First-principles data

compound  case  functional  remark  adsorption energy of the intact molecule, negative when bound [eV]
amorphous HfO2 with 6.7 OH per nm²  HfCl4 adsorbed on a full inhibitor layer of pinacolborane (bound by HBpin + H* → BC6H12O2* + H2; 3.3 per nm²), 1.19 nm² cell  r2SCAN+rVV10  not checked against measurements; one patch of a glass that a learned potential made  -0.44